Compound; System; Method; Remark; Solute segregation energy E_segr from the film's mid-thickness (negative for favourable segregation) [eV per Al]
m-ZrO2 (111) slab in vacuum (P21/c, 6 cation layers); bare, doped with 1 Al for Zr and 1 interstitial H per 49 Å² cell, dopants in the outermost cation layer; one-shot HSE06 on r2SCAN+rVV10 orbitals and geometries; "the same calculation in r2SCAN+rVV10 missed its lab check; includes a lasting rearrangement of the host"; -1.104